Calculated properties

- delta-tantalum nitride (Fm3̄m, cubic), r2SCAN structure: r2SCAN + Boltzmann transport with a constant mean free path (remark: this method missed its lab check; the lattice has imaginary phonons at 295 K in one or more functionals) apparent carrier density from the size of the mean Hall coefficient at 295 K 13.7 ×10²² cm⁻³, Hall mobility at 295 K per nm of mean free path 0.986 cm²/(V s)
- amorphous Si₃N₄ film surface with NH₂ and NH site densities of 4.3 and 4.3 nm⁻², respectively, reaction CH3O3S* + H* → MeSO3H at a full inhibitor layer of methanesulfonic acid (bound by MeSO3H + NH2* → CH3SO3* + NH3; 3.4 per nm²), 1.16 nm² cell: rev-vdW-DF2//r2SCAN+rVV10 (remark: r2SCAN+rVV10 missed its lab check on layers' densities and losses; its edge-sharing tetrahedra may be unusually reactive; one patch of a glass that a learned potential made; the slab has a lower form) reaction energy (to the adsorbed products) 2.95 eV, reaction energy (to the separated products) 4.01 eV, desorption energy of the gaseous product 1.06 eV
- amorphous In-Zn oxide (In:Zn = 1:1), In atom (bonded to 6 O at 2.04 to 2.49 Å), defect-free, quenched sample 4: r²SCAN (remark: such values missed their lab check, which had only other elements; a learned potential made the glass) quadrupole coupling C_Q of ¹¹⁵In -350 MHz, field-gradient asymmetry η 0.71
- bare C54 TiSi₂(001) surface, reaction Hf(NMe2)4 → Hf(NMe2)3* + NMe2* (Hf(NMe2)4 = tetrakis(dimethylamido)hafnium) at a full inhibitor layer of (dimethylamino)trimethylsilane (bound by SiMe3(NMe2) → SiC3H9* + C2H6N*; 1.3 per nm²), less one molecule per cell,, 1.57 nm² cell: r2SCAN+rVV10 (remark: not checked against measurements; the slab has a lower form) transition-state energy (relative to the separated reactants) -2.69 eV, activation barrier (from the adsorbed state) 0.25 eV, shift of the transition-state energy by the inhibitor (inhibited less uninhibited surface, each at its best site) 0.13 eV, reaction energy (from the separated reactants to the adsorbed products) -2.98 eV
- Si₄O₅N₂ glass, reaction Si-N + NH3 → Si-NH2 + H-N of one molecule with one Si-N bond, at one 1.81 Å bond picked for a low transition state, with the attacked Si bonded to 2 O and 2 N, and the leaving N to 3 Si at angles of 86° and 150° to the bond: rev-vdW-DF2 on r2SCAN+rVV10 geometries (remark: barely checked against measurements; a learned potential made the glass; other bonds change too; probably about 0.2 eV too low, to judge by coupled cluster on molecules; includes the molecule's move from another atom, where it may react more easily) activation barrier (from the molecule's lowest state beside the bond) 1.32 eV
- yttrium- and cerium-doped Pca2_1 HfO₂ with the two dopants on 6.25% and 3.12% of the cation sites respectively and 1.56% of the O sites vacant for charge compensation, stress-free, one quasi-random Hf29Y2CeO63 cell: r2SCAN+rVV10 effective coordination number of Y 6.8, mean bond length of Y 2.275 Å, effective coordination number of Hf 6.7, mean bond length of Hf 2.129 Å, effective coordination number of Ce 6.4, mean bond length of Ce 2.268 Å
- amorphous In-Ga-Zn-O (In:Ga:Zn = 3:1:2), Ga atom (neighbours O at 1.81, 1.84, 1.86 and 1.87 Å; nearest metal Zn at 3.00 Å; 3.27 Å from the defect) at interstitial H (charge +1; as a hydroxyl; nearest metals In at 2.5 Å, Zn at 2.5 Å, Zn at 2.5 Å, Ga at 2.7 Å and Ga at 3.0 Å): LAK on r2SCAN geometries (remark: such values missed their lab check; a learned potential made the glass) quadrupole coupling C_Q of ⁷¹Ga -14.6 MHz, field-gradient asymmetry η 0.86
- amorphous In-Zn-O with In:Zn = 1:3, O atom (bonded to 1 In and 3 Zn; 3.30 Å from the defect) at an O vacancy (charge +2; the missing O was bonded to 3 In and 1 Zn; nearest metals Zn at 1.7 Å, In at 2.6 Å, In at 2.7 Å, In at 2.8 Å and Zn at 3.2 Å): LAK on r2SCAN geometries (remark: such values missed their lab check; a learned potential made the glass; includes a lasting rearrangement of the glass) quadrupole coupling C_Q of ¹⁷O -2.10 MHz
- amorphous In-Ga-Zn oxide (In:Ga:Zn = 1:3:6), O atom (of those within 4 Å) whose 1s level changes most at an O vacancy holding two H (charge 0): HSE06 on r2SCAN geometries (remark: such values missed their lab check; a learned potential made the glass; some sites include a lasting rearrangement of the glass) size of the quadrupole coupling C_Q of ¹⁷O (mean over 4 sites) 3.45 MHz, size of the quadrupole coupling C_Q of ¹⁷O (lowest of 4 sites) 2.50 MHz, size of the quadrupole coupling C_Q of ¹⁷O (highest of 4 sites) 4.63 MHz, scatter (1σ) of the size of the quadrupole coupling C_Q of ¹⁷O (over 4 sites) 0.90 MHz
- interstitial H in amorphous InGaZnO4 (cooled at 270 K/ps), mean over sites: HISS (remark: a learned potential made the glass; not checked against measurements; some of its traps are shallow in r2SCAN, and may ionise in a larger cell) energy as a hydroxyl beside two trapped electrons less that as a hydride (charge -1) -0.37 eV
- amorphous In-Ga-Zn-O (In:Ga:Zn = 4:2:3), In atom (bonded to 5 O; 3.83 Å from the defect) at an O vacancy holding one H (charge +1; as H on metal; the missing O was bonded to 1 In, 1 Ga and 1 Zn; nearest metals Ga at 1.8 Å, In at 2.1 Å, Zn at 2.4 Å, In at 3.2 Å and Zn at 3.3 Å): r²SCAN (remark: such values missed their lab check, which had only other elements; a learned potential made the glass) quadrupole coupling C_Q of ¹¹⁵In 212 MHz, field-gradient asymmetry η 0.77
- Cl-precovered Rh(111) (7.0 Cl per nm²) with adsorbed N₂, 1.01 nm² cell: rev-vdW-DF2 (remark: this method missed its lab check on clean surfaces; it binds differently on the clean surface) change in adsorption energy from the clean surface (positive if weaker) 0.54 eV
- bare Mo(110) surface, reaction [C4H10O3P]* + Mo(CO)6 → [C4H10O3P]Mo(CO)5* + CO at a full inhibitor layer of butylphosphonic acid (bound by BuPO3H2 → PC4H10O3* + ½ H2; 5.9 per nm²), less one molecule per cell,, 1.54 nm² cell, gas at 10 Pa: transition-state theory on rev-vdW-DF2//r2SCAN+rVV10 (remark: not checked against measurements; from a constrained structure, not a true saddle; the final products' energy is unknown; the reference layer relaxed to a lower form; with estimated vibrations) log10 of the net rate per site in s⁻¹, ignoring competing reactions (150 °C) -70.5, log10 of the net rate per site in s⁻¹, ignoring competing reactions (250 °C) -57.7, log10 of the net rate per site in s⁻¹, ignoring competing reactions (350 °C) -49.0
- (CH₃)₃CNH₂* on Co(0001): rev-vdW-DF2 (remark: this method missed its lab check on binding energies) harmonic free energy of adsorption at 10 Pa (200 °C) 0.17 eV, harmonic free energy of adsorption at 10 Pa (300 °C) 0.43 eV, harmonic free energy of adsorption at 10 Pa (400 °C) 0.69 eV
- gas-phase reaction GaMe2(NHiPr) → GaMe2(NH2) + propene: ωB97M-V//PBE0-D3(BJ) (remark: not checked against measurements) activation enthalpy at 298 K (one step) 294.4 kJ/mol, Gibbs energy of activation at 298 K and 1 bar (one step) 294 kJ/mol, Gibbs energy of activation at 500 K and 1 bar (one step) 294 kJ/mol, Gibbs energy of activation at 700 K and 1 bar (one step) 293 kJ/mol
- aqueous species Mn(NH₃)(OH)(H₂O)₄⁺, octahedral, sextet: B3LYP-D4/C-PCM with 12 explicit outer waters mean bond length from Mn to ammonia 2.252 Å, mean bond length from Mn to hydroxide 2.115 Å, mean bond length from Mn to water 2.284 Å, number of hydrogen bonds donated to the outer waters 8, number of hydrogen bonds accepted from the outer waters 5
- (110)-oriented SrTiO₃/BaTiO₃ perovskite superlattice, 2 and 2 cation planes in turn, stress-free, space group Pc, pseudocubic axes a ≤ b: GGA-PBEsol (remark: the same calculation in r2SCAN+rVV10 missed its lab check; the cell is polar, so this may be a frozen ferroelectric's response; omits the quantum motion that keeps real SrTiO3 non-polar) soft-mode frequency along a 114 cm-1, soft-mode frequency along b 114 cm-1, soft-mode frequency along c 113 cm-1, soft-mode share of the ionic permittivity along a 0.15, soft-mode share of the ionic permittivity along b 0.15, soft-mode share of the ionic permittivity along c 0.26
- gaseous GaHFCl, name: chlorofluorohydridogallium: ωB97X-D3(BJ) Ga-H distance 1.537 Å, Ga-F distance 1.748 Å, Ga-Cl distance 2.119 Å, Cl-Ga-F angle 113 degrees, Cl-Ga-H angle 126 degrees, F-Ga-H angle 121 degrees
- amorphous In-Ga-Zn-O (In:Ga:Zn = 5:1:3), In atom (neighbours O at 2.16, 2.18, 2.22, 2.23, 2.46 and 2.53 Å; H at 1.78 Å; nearest metal Zn at 2.97 Å; 1.78 Å from the defect) at interstitial H (charge -1; as H on metal; nearest metals In at 1.8 Å, In at 2.1 Å, Zn at 2.3 Å, In at 3.2 Å and In at 3.3 Å): r2SCAN ΔSCF (remark: not checked against measurements; a learned potential made the glass; usually not the lowest form at this charge; includes a lasting rearrangement of the glass; without the cell's charged background, about 0.2 eV higher per unit of positive charge) core-level In 3d binding-energy shift (relative to its element's mean in the defect-free film) -0.38 eV
- InEt3 adsorbed on hydroxylated wurtzite ZnO(0001), with 5.6 bridging OH per nm², coverage 0.92 per nm², intact: r2SCAN+rVV10 (remark: not checked against measurements; the slab has an unscreened polarization field; at best metastable, as a reacted form is lower in r2SCAN+rVV10; a bond of the surface opens) adsorption energy (negative if bound) -1.84 eV
- H-terminated Si(100)-(2×1) (one H per dimer atom), surface Si atom (bonded to 3 Si, and to N of the adsorbate; level with the adsorbate-free surface's top heavy atom) beside the adsorbed product of the step Si-H* + HfCp(NMe2)3 → Si-NMe2* + HfH(C5H5)(NMe2)2, coverage 0.85 per nm²: r2SCAN on r2SCAN+rVV10 geometries (remark: the product may have lower forms) Bader charge of Si (ground state) 0.91 e, Bader charge of Si (with the core hole, counting its charge) -0.27 e
- amorphous In-Ga-Zn oxide (In:Ga:Zn = 1:1:2), O atom (neighbours Zn at 1.88 Å (which has 4 O), In at 2.13 Å (5 O), In at 2.26 Å (6 O), In at 2.48 Å (6 O)), defect-free, quenched sample 2: HSE06 ΔSCF on r2SCAN geometries (remark: not checked against measurements; a learned potential made the glass) core-level O 1s binding-energy shift (relative to its element's mean in the defect-free film) -0.46 eV
- interstitial-type H defect near the boundary of non-crystalline Al₂O₃ on non-crystalline InGa₃Zn₂O₈, 0.9 Å into the amorphous InGa3Zn2O8 from interface 1, bonded to 1 O at charge +1, bonded to 1 Ga + 1 Zn at charge -1: r²SCAN (remark: one site in one model; one charge is only metastable; the glass itself may hold the carrier; its depth differs with its charge; the same calculation in HSE06 missed its lab check) transition level above valence band of amorphous InGa3Zn2O8 (+1/-1) 2.60 eV
- bilayer-stepped 4H-SiC(0001):H surface, reaction H* + H* → H2(g) (recombinative desorption) at two neighbouring atoms of a step's edge (C-H and C-H), 2.62 nm² cell: rev-vdW-DF2//r2SCAN+rVV10 (remark: not checked against measurements; its electronic state is in doubt) reaction energy (to the adsorbed products, before desorption) 4.14 eV, desorption energy of the gaseous product 0.06 eV